Relaxed structures from a DFT study of Al on Si's site next to vanadium (V, which isn't a vacancy) on Si's site in SiC (P63mc)

They can include metastable forms and reference structures, such as a clean host or a free molecule. Learned potentials proposed many of the starting structures, and made any amorphous part.

A periodic cell (AlC200Si198V), relaxed in HSE06:
400
Lattice="15.3638 0 0 -7.6819 13.3055 0 0 0 20.1123" pbc="T T T"
Si 3.074 5.323 -0.002
Si 6.146 5.323 -0.002
Si 9.218 5.324 -0.002
Si 4.61 7.984 -0.002
Si 7.682 7.984 -0.002
Si 6.146 10.644 -0.002
C 6.146 0.001 1.883
C 9.219 0.001 1.885
C -1.534 2.663 1.891
C 1.541 2.663 1.884
C 4.613 2.663 1.88
C 7.683 2.662 1.884
C 10.753 2.664 1.884
C -3.075 5.325 1.885
C 0.003 5.326 1.884
C 3.074 5.323 1.884
C 6.146 5.323 1.885
C 9.218 5.323 1.885
C -4.61 7.984 1.885
C -1.538 7.986 1.881
C 1.539 7.986 1.88
C 4.61 7.984 1.885
C 7.682 7.984 1.885
C -6.145 10.644 1.885
C -3.073 10.645 1.883
C 0.001 10.646 1.883
C 3.074 10.645 1.884
C 6.146 10.644 1.885
C -7.681 13.303 1.885
C -4.608 13.304 1.881
C 4.61 13.304 1.884
Si 0.011 1.77 2.497
Si 3.081 1.772 2.508
Si 6.147 1.774 2.512
Si 9.216 1.774 2.513
Si 12.284 1.77 2.495
Si -1.535 4.448 2.497
Si 1.54 4.438 2.517
Si 4.61 4.436 2.514
Si 7.681 4.436 2.514
Si 10.752 4.438 2.514
Si -3.073 7.101 2.513
Si 0.002 7.105 2.508
Si 3.073 7.098 2.514
Si 6.145 7.097 2.515
Si 9.218 7.098 2.514
Si -4.608 9.758 2.513
Si -1.536 9.76 2.512
Si 1.537 9.759 2.512
Si 4.609 9.757 2.514
Si 7.683 9.757 2.514
Si -6.142 12.417 2.513
Si -3.071 12.418 2.512
Si 0 12.419 2.513
Si 3.071 12.417 2.513
Si 6.146 12.416 2.514
C 0.046 1.748 4.396
C 12.247 1.749 4.392
C 3.09 1.768 4.389
C 6.149 1.773 4.403
C 9.212 1.774 4.405
C 1.54 4.438 4.406
C 4.611 4.435 4.405
C 7.68 4.436 4.406
C 10.75 4.438 4.406
C -1.537 4.489 4.396
C -3.075 7.104 4.405
C 0.003 7.115 4.389
C 3.073 7.098 4.405
C 6.145 7.097 4.406
C 9.217 7.098 4.406
C -4.608 9.759 4.405
C -1.537 9.761 4.403
C 1.536 9.761 4.403
C 4.609 9.756 4.406
C 7.683 9.756 4.406
C -6.14 12.413 4.405
C -3.07 12.417 4.403
C 0 12.419 4.404
C 3.069 12.413 4.405
C 6.146 12.414 4.407
Si 3.08 -0.001 5.029
Si 6.146 0 5.027
V -1.532 2.664 4.993
Si 1.577 2.667 5.047
Si 4.616 2.661 5.03
Si 7.677 2.663 5.03
Si 10.73 2.672 5.041
Si 3.077 5.325 5.033
Si 6.144 5.323 5.03
Si 9.211 5.327 5.031
Si 12.271 5.339 5.042
Si 0.025 5.356 5.047
Si -4.613 7.988 5.031
Si -1.534 7.991 5.029
Si 1.54 7.99 5.03
Si 4.609 7.982 5.03
Si 7.68 7.983 5.029
Si -6.144 10.64 5.031
Si -3.071 10.646 5.028
Si 0 10.646 5.027
Si 3.072 10.64 5.03
Si 6.145 10.636 5.031
Si 1.533 13.304 5.029
Si 4.605 13.28 5.041
Si 7.686 13.28 5.042
C 13.731 2.606 6.849
C 6.147 -0.001 6.912
C 9.216 -0.001 6.913
C 1.613 2.616 6.886
C 4.627 2.661 6.914
C 7.68 2.662 6.914
C 10.732 2.661 6.917
C -3.076 5.329 6.917
C 3.072 5.322 6.915
C 6.145 5.323 6.915
C 9.216 5.324 6.915
C -0.001 5.412 6.886
C -4.611 7.986 6.915
C -1.545 8 6.913
C 1.545 7.999 6.914
C 4.609 7.983 6.915
C 7.681 7.983 6.915
C -6.145 10.642 6.915
C -3.073 10.645 6.913
C 0 10.647 6.912
C 3.072 10.643 6.914
C 6.145 10.642 6.915
C -7.678 13.3 6.917
C -4.6 13.29 6.913
C 4.598 13.286 6.917
Si 1.555 0.89 7.537
Si 4.611 0.886 7.541
Si 7.68 0.887 7.543
Si 10.748 0.884 7.545
Si 13.818 0.858 7.534
Si 3.079 3.537 7.538
Si 6.147 3.548 7.544
Al 0.023 3.562 7.533
Si 9.205 3.551 7.548
Si 12.261 3.555 7.534
Si -1.525 6.224 7.537
Si 1.529 6.221 7.538
Si 4.605 6.207 7.544
Si 7.679 6.211 7.545
Si 10.751 6.215 7.548
Si -3.074 8.876 7.543
Si 0 8.873 7.541
Si 3.073 8.873 7.544
Si 6.145 8.867 7.545
Si 9.217 8.87 7.545
Si -4.605 11.528 7.543
Si -1.537 11.532 7.542
Si 1.535 11.53 7.543
Si 4.604 11.519 7.548
Si 7.684 11.526 7.548
C 1.538 0.887 9.432
C 4.609 0.887 9.434
C 7.681 0.887 9.434
C 10.753 0.886 9.434
C 13.825 0.888 9.427
C 3.071 3.546 9.434
C 6.145 3.548 9.436
C 9.215 3.549 9.437
C 12.29 3.546 9.427
C -1.536 6.211 9.432
C 1.533 6.209 9.434
C 4.608 6.209 9.435
C 7.68 6.209 9.436
C 10.752 6.21 9.436
C -3.074 8.871 9.435
C -0.001 8.871 9.434
C 3.072 8.87 9.436
C 6.145 8.87 9.436
C 9.217 8.87 9.436
C -4.609 11.531 9.435
C -1.537 11.532 9.434
C 1.536 11.531 9.434
C 4.608 11.529 9.437
C 7.681 11.53 9.436
C -0.008 3.544 9.509
Si 0.002 0.003 10.05
Si 3.071 0.002 10.055
Si 6.144 0 10.055
Si 9.216 -0.001 10.056
Si 12.291 0 10.054
Si -1.529 2.666 10.062
Si 1.525 2.665 10.061
Si 4.604 2.662 10.055
Si 7.679 2.661 10.058
Si 10.754 2.661 10.054
Si -3.069 5.323 10.05
Si -0.003 5.311 10.061
Si 3.068 5.32 10.052
Si 6.143 5.322 10.056
Si 9.217 5.323 10.058
Si -4.609 7.984 10.057
Si -1.536 7.981 10.055
Si 1.534 7.979 10.055
Si 4.607 7.982 10.056
Si 7.681 7.983 10.057
Si -6.145 10.645 10.057
Si -3.073 10.644 10.056
Si -0.001 10.643 10.055
Si 3.071 10.642 10.058
Si 6.145 10.643 10.058
C -0.002 0.001 11.939
C 3.073 0 11.942
C 6.145 0 11.942
C 9.218 0 11.942
C 12.29 0 11.941
C 4.609 2.66 11.943
C 7.681 2.661 11.943
C 10.753 2.661 11.941
C -3.073 5.321 11.939
C 3.071 5.322 11.941
C 6.144 5.322 11.943
C 9.217 5.322 11.943
C -4.61 7.983 11.943
C -1.537 7.984 11.942
C 1.535 7.984 11.943
C 4.608 7.983 11.943
C 7.681 7.983 11.943
C -6.146 10.645 11.943
C -3.073 10.645 11.942
C -0.001 10.645 11.942
C 3.072 10.644 11.943
C 6.145 10.644 11.943
C 1.542 2.657 11.953
C 13.817 2.655 11.952
C -0.001 5.33 11.953
Si -0.001 1.776 12.57
Si 3.073 1.774 12.574
Si 6.144 1.774 12.57
Si 9.217 1.774 12.57
Si 12.288 1.773 12.575
Si -1.536 4.434 12.57
Si 1.534 4.434 12.571
Si 4.607 4.435 12.569
Si 7.681 4.435 12.57
Si 10.755 4.435 12.569
Si -3.072 7.095 12.568
Si -0.001 7.097 12.574
Si 3.071 7.095 12.569
Si 6.144 7.096 12.57
Si 9.218 7.096 12.57
Si -4.609 9.758 12.57
Si -1.537 9.757 12.57
Si 1.535 9.757 12.57
Si 4.608 9.757 12.57
Si 7.682 9.758 12.57
Si -6.146 12.42 12.568
Si -3.074 12.419 12.57
Si -0.001 12.418 12.57
Si 3.072 12.418 12.57
Si 6.145 12.42 12.569
C -0.001 1.774 14.464
C 3.075 1.773 14.466
C 6.145 1.774 14.463
C 9.218 1.774 14.462
C 12.288 1.773 14.467
C -1.538 4.435 14.464
C 1.536 4.436 14.465
C 4.609 4.435 14.463
C 7.681 4.435 14.463
C 10.754 4.435 14.462
C -3.073 7.096 14.462
C -0.001 7.099 14.466
C 3.072 7.096 14.463
C 6.145 7.096 14.462
C 9.218 7.096 14.463
C -4.609 9.758 14.462
C -1.537 9.758 14.462
C 1.536 9.758 14.463
C 4.609 9.757 14.463
C 7.681 9.758 14.463
C -6.146 12.419 14.462
C -3.073 12.418 14.462
C 0 12.419 14.462
C 3.072 12.418 14.462
C 6.145 12.419 14.462
Si -0.001 0.001 15.082
Si 3.073 0 15.083
Si 6.145 0 15.082
Si 9.218 0 15.082
Si 12.29 0 15.084
Si -1.538 2.661 15.082
Si 1.536 2.661 15.082
Si 4.609 2.661 15.083
Si 7.681 2.661 15.082
Si 10.753 2.661 15.084
Si -3.073 5.322 15.082
Si 0 5.323 15.082
Si 3.072 5.322 15.083
Si 6.145 5.322 15.082
Si 9.218 5.322 15.082
Si -4.609 7.983 15.082
Si -1.537 7.984 15.083
Si 1.536 7.984 15.083
Si 4.608 7.983 15.082
Si 7.681 7.983 15.083
Si -6.146 10.645 15.082
Si -3.073 10.645 15.082
Si 0 10.645 15.082
Si 3.072 10.645 15.082
Si 6.145 10.645 15.082
C 0 0 16.97
C 3.073 0 16.97
C 6.146 0 16.969
C 9.218 0 16.969
C 12.291 0 16.971
C -1.537 2.661 16.971
C 1.537 2.661 16.97
C 4.61 2.662 16.97
C 7.682 2.662 16.969
C 10.754 2.662 16.971
C -3.073 5.323 16.97
C 0 5.323 16.97
C 3.073 5.323 16.97
C 6.146 5.323 16.969
C 9.218 5.323 16.969
C -4.609 7.984 16.969
C -1.537 7.984 16.97
C 1.537 7.984 16.97
C 4.609 7.984 16.969
C 7.682 7.984 16.969
C -6.146 10.645 16.969
C -3.073 10.645 16.969
C 0 10.645 16.969
C 3.073 10.645 16.969
C 6.146 10.645 16.969
Si 1.537 0.887 17.596
Si 4.609 0.887 17.597
Si 7.682 0.888 17.597
Si 10.754 0.887 17.597
Si 13.828 0.887 17.596
Si 0 3.549 17.596
Si 3.073 3.549 17.597
Si 6.146 3.549 17.597
Si 9.218 3.549 17.597
Si 12.291 3.549 17.596
Si -1.536 6.21 17.596
Si 1.537 6.21 17.596
Si 4.609 6.21 17.597
Si 7.682 6.21 17.597
Si 10.754 6.21 17.597
Si -3.073 8.871 17.597
Si 0 8.871 17.597
Si 3.073 8.871 17.597
Si 6.145 8.87 17.597
Si 9.218 8.871 17.597
Si -4.609 11.531 17.597
Si -1.537 11.532 17.597
Si 1.536 11.532 17.597
Si 4.609 11.531 17.597
Si 7.682 11.531 17.597
C 1.537 0.887 19.49
C 4.61 0.888 19.489
C 7.682 0.888 19.489
C 10.755 0.888 19.49
C 13.828 0.887 19.491
C 0.001 3.549 19.49
C 3.074 3.549 19.489
C 6.147 3.55 19.488
C 9.218 3.549 19.49
C 12.291 3.549 19.491
C -1.536 6.21 19.49
C 1.538 6.21 19.489
C 4.61 6.21 19.49
C 7.682 6.21 19.49
C 10.754 6.21 19.49
C -3.074 8.871 19.489
C 0 8.871 19.489
C 3.074 8.871 19.488
C 6.146 8.871 19.49
C 9.218 8.871 19.489
C -4.609 11.531 19.489
C -1.536 11.532 19.489
C 1.537 11.532 19.489
C 4.61 11.531 19.49
C 7.682 11.531 19.49
Si 0.002 -0.001 20.107
Si 3.074 -0.001 20.108
Si 6.146 0 20.11
Si 9.218 0 20.11
Si 12.291 -0.001 20.107
Si -1.535 2.662 20.104
Si 1.539 2.662 20.107
Si 4.611 2.662 20.108
Si 7.682 2.662 20.11
Si 10.753 2.662 20.107
Si -3.073 5.325 20.107
Si 0.002 5.325 20.107
Si -4.609 7.985 20.11
Si -1.537 7.986 20.108
Si 1.538 7.985 20.108
Si -6.145 10.644 20.11
Si -3.073 10.645 20.11
Si 0 10.645 20.11
Si 3.073 10.644 20.11

A periodic cell (AlC200Si198V, charge -1, net moment 1 μB), relaxed in HSE06:
400
Lattice="15.3638 0 0 -7.6819 13.3055 0 0 0 20.1123" pbc="T T T"
Si 3.073 0 -0.002
Si 6.145 0 -0.001
Si 9.218 0 -0.002
Si -1.537 2.66 0.007
Si 4.609 2.661 -0.001
Si 7.681 2.661 -0.001
Si -3.074 5.322 0
Si 0.001 5.322 0
Si 3.073 5.321 0
Si 6.145 5.321 0
Si 9.218 5.321 0
Si -1.537 7.982 0.001
Si 1.537 7.982 -0.001
Si 4.609 7.982 -0.001
Si 7.682 7.982 -0.001
Si 10.754 7.982 -0.001
Si -3.073 10.644 -0.001
Si 0 10.644 -0.001
Si 6.145 10.642 -0.001
C 3.075 -0.001 1.881
C 6.145 -0.001 1.883
C 9.216 -0.001 1.881
C 1.543 2.662 1.875
C 4.61 2.661 1.884
C 7.681 2.66 1.884
C 10.748 2.662 1.876
C 13.827 2.658 1.902
C 0.002 5.323 1.883
C 3.073 5.321 1.885
C 6.145 5.321 1.885
C 9.218 5.321 1.885
C 12.288 5.323 1.883
C -1.537 7.982 1.886
C 1.537 7.981 1.883
C 4.609 7.981 1.884
C 7.682 7.981 1.884
C 10.754 7.981 1.883
C -3.073 10.643 1.883
C 0 10.643 1.883
C 3.072 10.638 1.878
C 6.145 10.641 1.882
C 9.219 10.638 1.878
C 4.607 13.295 1.875
C 7.684 13.295 1.875
Si 0.017 1.76 2.507
Si 3.074 1.773 2.515
Si 6.145 1.773 2.515
Si 9.217 1.773 2.515
Si 12.274 1.76 2.508
Si -1.537 4.446 2.52
Si 1.536 4.433 2.516
Si 4.609 4.434 2.515
Si 7.682 4.434 2.515
Si 10.755 4.433 2.516
Si -3.075 7.096 2.518
Si 0.002 7.096 2.518
Si 3.073 7.095 2.515
Si 6.145 7.095 2.515
Si 9.218 7.095 2.515
Si -4.61 9.755 2.514
Si -1.537 9.756 2.515
Si 1.537 9.755 2.514
Si 4.609 9.755 2.515
Si 7.682 9.755 2.515
Si -6.141 12.411 2.51
Si -3.073 12.417 2.514
Si 0 12.417 2.514
Si 3.068 12.41 2.51
Si 6.145 12.415 2.517
C 0.077 1.712 4.369
C 12.214 1.712 4.37
C 3.085 1.773 4.405
C 6.145 1.773 4.405
C 9.206 1.773 4.405
C 1.537 4.434 4.406
C 4.61 4.435 4.406
C 7.681 4.435 4.406
C 10.754 4.434 4.406
C -1.536 4.533 4.393
C -3.082 7.113 4.407
C 0.009 7.113 4.407
C 3.073 7.095 4.407
C 6.145 7.095 4.406
C 9.217 7.095 4.407
C -4.607 9.755 4.403
C -1.537 9.759 4.405
C 1.534 9.755 4.403
C 4.608 9.753 4.405
C 7.683 9.753 4.405
C -6.127 12.394 4.389
C -3.069 12.417 4.403
C -0.004 12.417 4.403
C 3.053 12.393 4.389
C 6.145 12.41 4.404
Si 1.543 2.655 5.032
Si 4.613 2.66 5.03
Si 7.678 2.66 5.03
Si 10.748 2.655 5.032
V 13.828 2.653 5
Si -3.082 5.341 5.036
Si 0.009 5.341 5.036
Si 3.073 5.321 5.029
Si 6.145 5.322 5.029
Si 9.218 5.321 5.029
Si -4.613 7.989 5.03
Si -1.537 7.987 5.028
Si 1.54 7.989 5.03
Si 4.609 7.983 5.029
Si 7.682 7.982 5.029
Si -6.141 10.637 5.029
Si -3.073 10.644 5.026
Si 0 10.644 5.026
Si 3.068 10.636 5.029
Si 6.145 10.643 5.031
Si -7.659 13.275 5.037
Si -4.607 13.3 5.026
Si -1.537 13.304 5.027
Si 1.534 13.3 5.026
Si 4.586 13.275 5.037
C 3.089 0.001 6.912
C 6.145 0.001 6.913
C 9.201 0.001 6.912
C 1.54 2.662 6.916
C 4.612 2.663 6.915
C 7.679 2.663 6.915
C 10.751 2.662 6.916
C -1.537 2.788 6.912
C -3.088 5.348 6.92
C 0.015 5.348 6.92
C 3.075 5.324 6.916
C 6.145 5.323 6.915
C 9.216 5.324 6.916
C -4.613 7.988 6.916
C -1.537 7.988 6.914
C 1.54 7.988 6.916
C 4.61 7.983 6.915
C 7.681 7.983 6.915
C -6.138 10.63 6.914
C -3.071 10.645 6.912
C -0.002 10.645 6.912
C 3.065 10.63 6.914
C 6.145 10.645 6.915
C -7.607 13.262 6.884
C 4.534 13.262 6.884
Si 1.537 0.875 7.532
Si 4.612 0.887 7.541
Si 7.679 0.887 7.541
Si 10.754 0.875 7.532
Al 13.827 0.889 7.527
Si 3.072 3.547 7.543
Si 6.145 3.549 7.543
Si 9.219 3.547 7.543
Si 0.005 3.57 7.541
Si 12.286 3.57 7.541
Si -1.537 6.214 7.542
Si 1.541 6.22 7.546
Si 4.61 6.211 7.543
Si 7.681 6.211 7.543
Si 10.749 6.22 7.546
Si -3.074 8.872 7.541
Si 0.001 8.872 7.541
Si 3.072 8.871 7.543
Si 6.145 8.877 7.542
Si 9.219 8.871 7.543
Si -4.61 11.532 7.539
Si -1.537 11.533 7.54
Si 1.536 11.532 7.539
Si 4.598 11.539 7.534
Si 7.693 11.539 7.534
C 1.537 0.888 9.433
C 4.61 0.889 9.435
C 7.681 0.889 9.435
C 10.754 0.888 9.433
C 0.005 3.557 9.441
C 3.075 3.551 9.436
C 6.145 3.55 9.436
C 9.216 3.551 9.436
C 12.285 3.557 9.441
C -1.537 6.213 9.437
C 1.539 6.215 9.439
C 4.61 6.211 9.436
C 7.681 6.211 9.436
C 10.751 6.215 9.439
C -3.073 8.873 9.435
C 0 8.873 9.435
C 3.074 8.873 9.437
C 6.145 8.873 9.435
C 9.217 8.873 9.437
C -4.609 11.533 9.434
C -1.537 11.533 9.434
C 1.536 11.533 9.434
C 4.608 11.536 9.434
C 7.683 11.536 9.434
C 13.827 0.896 9.514
Si 6.145 10.653 10.049
Si 3.068 0.003 10.052
Si 6.145 0.002 10.054
Si 9.223 0.003 10.052
Si 12.302 0.011 10.059
Si 15.352 0.011 10.059
Si 1.534 2.661 10.051
Si 4.608 2.662 10.054
Si 7.682 2.662 10.054
Si 10.756 2.661 10.051
Si 13.827 2.657 10.058
Si -3.074 5.324 10.057
Si 0.001 5.324 10.057
Si 3.073 5.324 10.055
Si 6.145 5.324 10.055
Si 9.218 5.324 10.055
Si -4.611 7.987 10.056
Si -1.537 7.985 10.055
Si 1.538 7.987 10.056
Si 4.61 7.987 10.054
Si 7.681 7.987 10.054
Si -3.074 10.647 10.053
Si 0.001 10.647 10.053
Si -6.15 10.651 10.053
Si 3.077 10.651 10.053
C 3.074 0.001 11.942
C 6.145 0.001 11.942
C 9.217 0.001 11.942
C 1.537 2.662 11.943
C 4.609 2.662 11.942
C 7.682 2.662 11.942
C 10.754 2.662 11.943
C -3.073 5.327 11.946
C 0 5.327 11.946
C 3.073 5.324 11.943
C 6.145 5.324 11.942
C 9.218 5.324 11.943
C -4.609 7.986 11.944
C -1.537 7.986 11.943
C 1.536 7.986 11.944
C 4.609 7.985 11.942
C 7.682 7.985 11.942
C -6.145 10.646 11.943
C -3.073 10.646 11.942
C 0 10.646 11.942
C 3.072 10.646 11.943
C 6.145 10.647 11.941
C -1.537 2.675 11.954
C -7.675 13.304 11.954
C 4.601 13.304 11.954
Si -0.003 1.776 12.57
Si 3.071 1.775 12.569
Si 6.145 1.775 12.569
Si 9.22 1.775 12.569
Si 12.293 1.776 12.57
Si -1.537 4.439 12.575
Si 1.535 4.436 12.569
Si 4.609 4.436 12.569
Si 7.682 4.436 12.569
Si 10.756 4.436 12.569
Si -3.073 7.099 12.571
Si 0 7.099 12.571
Si 3.073 7.098 12.569
Si 6.145 7.098 12.569
Si 9.218 7.098 12.569
Si -4.61 9.76 12.569
Si -1.537 9.76 12.569
Si 1.537 9.76 12.569
Si 4.61 9.761 12.568
Si 7.681 9.761 12.568
Si -6.145 12.42 12.573
Si -3.073 12.42 12.568
Si 0 12.42 12.568
Si 3.072 12.42 12.573
Si 6.145 12.423 12.569
C 0 1.776 14.465
C 3.073 1.775 14.463
C 6.145 1.775 14.462
C 9.218 1.775 14.463
C 12.291 1.776 14.465
C -1.537 4.44 14.468
C 1.536 4.436 14.463
C 4.609 4.436 14.462
C 7.682 4.436 14.462
C 10.755 4.436 14.463
C -3.073 7.098 14.464
C 0 7.098 14.464
C 3.073 7.097 14.462
C 6.145 7.097 14.462
C 9.218 7.097 14.462
C -4.609 9.758 14.462
C -1.537 9.759 14.462
C 1.536 9.758 14.462
C 4.609 9.758 14.462
C 7.682 9.758 14.462
C -6.143 12.418 14.467
C -3.072 12.419 14.462
C -0.001 12.419 14.462
C 3.07 12.418 14.467
C 6.145 12.419 14.464
Si 0 0.001 15.082
Si 3.073 0 15.083
Si 6.145 0 15.082
Si 9.218 0 15.083
Si 12.291 0.001 15.082
Si -1.537 2.663 15.083
Si 1.536 2.662 15.083
Si 4.609 2.661 15.082
Si 7.682 2.661 15.082
Si 10.755 2.662 15.083
Si -3.073 5.324 15.085
Si 0 5.324 15.085
Si 3.072 5.323 15.082
Si 6.145 5.323 15.082
Si 9.218 5.323 15.082
Si -4.609 7.985 15.083
Si -1.537 7.985 15.083
Si 1.536 7.985 15.083
Si 4.609 7.985 15.082
Si 7.682 7.985 15.082
Si -6.145 10.645 15.083
Si -3.073 10.645 15.082
Si 0 10.645 15.082
Si 3.072 10.645 15.083
Si 6.145 10.646 15.081
C 0 0 16.97
C 3.073 0 16.969
C 6.145 0 16.969
C 9.217 0 16.969
C 12.291 0 16.97
C -1.537 2.662 16.97
C 1.536 2.662 16.97
C 4.609 2.661 16.968
C 7.681 2.661 16.968
C 10.754 2.662 16.97
C -3.073 5.323 16.971
C 0 5.323 16.971
C 3.073 5.323 16.968
C 6.145 5.322 16.969
C 9.218 5.323 16.968
C -4.609 7.983 16.969
C -1.537 7.983 16.97
C 1.536 7.983 16.969
C 4.609 7.983 16.968
C 7.682 7.983 16.968
C -6.145 10.643 16.969
C -3.073 10.644 16.969
C 0 10.644 16.969
C 3.072 10.643 16.969
C 6.145 10.643 16.968
Si 1.536 0.887 17.597
Si 4.609 0.887 17.598
Si 7.681 0.887 17.598
Si 10.754 0.887 17.597
Si 13.827 0.887 17.599
Si -0.001 3.548 17.6
Si 3.073 3.548 17.597
Si 6.145 3.548 17.597
Si 9.217 3.548 17.597
Si 12.292 3.548 17.6
Si -1.537 6.209 17.599
Si 1.537 6.209 17.598
Si 4.609 6.209 17.598
Si 7.682 6.209 17.598
Si 10.754 6.209 17.598
Si -3.073 8.87 17.598
Si 0 8.87 17.598
Si 3.073 8.869 17.597
Si 6.145 8.87 17.597
Si 9.218 8.869 17.597
Si -4.609 11.531 17.598
Si -1.537 11.531 17.598
Si 1.536 11.531 17.598
Si 4.609 11.53 17.596
Si 7.681 11.53 17.596
C 1.537 0.886 19.487
C 4.61 0.887 19.488
C 7.681 0.887 19.488
C 10.754 0.886 19.488
C 13.827 0.886 19.491
C -0.001 3.547 19.492
C 3.075 3.549 19.487
C 6.145 3.548 19.489
C 9.216 3.548 19.487
C 12.291 3.547 19.492
C -1.537 6.209 19.49
C 1.537 6.208 19.489
C 4.609 6.208 19.489
C 7.681 6.208 19.489
C 10.754 6.208 19.489
C -3.073 8.869 19.49
C 0 8.869 19.49
C 3.073 8.867 19.487
C 6.145 8.868 19.489
C 9.218 8.867 19.487
C -4.609 11.53 19.488
C -1.537 11.531 19.489
C 1.536 11.53 19.488
C 4.609 11.528 19.485
C 7.682 11.528 19.485
Si 1.539 2.661 20.108
Si 10.752 2.661 20.108
Si 3.073 10.641 20.109
Si 9.218 10.641 20.109
Si 4.609 13.301 20.109
Si 7.682 13.301 20.108
